## Ca5Te4S (space group Immm)
r²SCAN, of the electrons alone, at long wavelengths results
index of refraction: 2.383
double refraction: 0.008

## Al4CO4 (space group Cmc21)
r²SCAN, of the electrons alone, at long wavelengths results
index of refraction: 1.773
double refraction: 0.030
expt.: Al4CO4 (orthorhombic): refractive index = 1.985 (at 589 nm, least principal value)